Simulation summary

We ran ωB97X-D3(BJ) on gaseous BaBr⁻ (singlet, anion of: barium monobromide) and found that its Hirshfeld charge on the Ba atom is -0.48 e and its Hirshfeld charge on the Br atom is -0.52 e. We ran ωB97X-D3(BJ) on gaseous Ba(OH)⁻ (singlet, anion of: hydroxobarium) and found that its Hirshfeld charge on the Ba atom is -0.52 e and its Hirshfeld charge on the hydroxo ligand is -0.48 e. We ran ωB97X-D3(BJ) on gaseous BaF2 (name: barium difluoride) and found that its Hirshfeld charge on the Ba atom is 1.00 e and its Hirshfeld charge on each F atom is -0.50 e.